Calculated properties

## Cs5Tl3Ni8Cr12O48 (space group R3), temperature: 300
Boltzmann equation in r²SCAN+U results
remark: without scattering by spins
κ_l,avg (300 K, phonon BTE, r2SCAN+U): 0.78 W/m-K
smallest principal value of the lattice thermal conductivity tensor at room temperature from the Boltzmann transport equation with r²SCAN+U: 0.76 W/m-K
ratio of κ_ph along the most conductive direction to that along the least conductive (300 K, Boltzmann equation, r²SCAN+U): 1.05

## Hg3S2O7 (space group C2/c)
HSE06 results
calculated E_g (direct): 3.03 eV
calculated E_g^SOC: 3.08 eV

## CuBe3GaO5 (copper beryllium gallium oxide) (space group R3m)
r²SCAN results
density: 4.75 g/cc
energy above the convex hull of competing phases: 46 meV per atom
atomization energy per atom: 5.55 eV atom⁻¹

## Sc3HfN4 (scandium hafnium nitride) (space group I4/mmm)
r²SCAN results
density: 6.73 g/cc
energy above the convex hull of competing phases: -4 meV per atom
N(E_F): 0.15 per eV per atom

## beta-PrIr2Si2
Meep, on r²SCAN results
dense L/S contrast of the mask: 97.6 %
mask-induced best-focus difference between two pitches: 5.9 nm

## Mg2SeS (space group I-42d), (110) surface
r²SCAN results
γ_surf: 0.60 J/m²

## CaGeN2 (space group I-42d)
r²SCAN results
density: 4.45 g/cc
energy above the convex hull of competing phases: 7 meV per atom
atomization energy per atom: 4.68 eV atom⁻¹

## CaTiTa3V2Co2Ru4Sb7 (space group R3m), temperature: 300, grain: 100
HSE06 results
lattice thermal conductivity along the c axis at room temperature (BTE, HSE06): 2.81 W/m-K